| Compound | Space group | Functional | Energy offset between the first and second valence bands [eV] |
|---|---|---|---|
| FrCuZrS3 | Cmcm | r2SCAN | 0.27 |
| KLaSiO<sub>4</sub> | Pnma | r2SCAN | 0.00 |
| C<sub>7</sub>H<sub>7</sub>N<sub>3</sub>O | P2<sub>1</sub>/c | r2SCAN+rVV10 | 0.00 |
| HgSnTeO<sub>6</sub> | P-31c | r2SCAN | 0.00 |
| PbTm2Se4 | Pnma | r2SCAN+rVV10 | 0.06 |
| CaV<sub>2</sub>O<sub>6</sub> | C2/m | r2SCAN | 0.04 |
| Rb2Li2CeSe4 | C2/m | r2SCAN+rVV10 | 0.04 |
| HgBeS<sub>2</sub> | Cm | r2SCAN | 0.33 |
| Li<sub>6</sub>Ac<sub>2</sub>O<sub>5</sub>(O<sub>2</sub>) | P-1 | r2SCAN | 0.14 |
| chalcopyrite BeSnAs2 | I-42d | r2SCAN | 0.00 |
| Rb<sub>3</sub>TbSc<sub>2</sub>Se<sub>6</sub> | C2/m | r2SCAN+rVV10 | 0.00 |
| CsP<sub>2</sub>AtO<sub>8</sub> | C2/m | r2SCAN | 0.16 |